formula; symmetry; system; method; remark; change in the relaxed work of separation per P atom (its segregation energy from the crystal to the new surface, negative if it embrittles) [eV]; relative change in the relaxed work of separation (from the pure crystal's) [%]; relaxed work of separation (both faces together) [J/m²]
hexagonal aluminum nitride; P6₃mc; (101̄0) cleavage through a layer of substitutional P on N sites, wurtzite phase, P areal density 1.62 nm⁻², i.e. 1 per 4 in-plane primitive cells, no net charge, cleavage between atomic layers separated by 1.79 Å, mixed Al/N termination on each side; r²SCAN+rVV10 on r²SCAN geometries; "not checked against measurements; may depend on the slab's thickness"; -2.99; -14.8; 4.46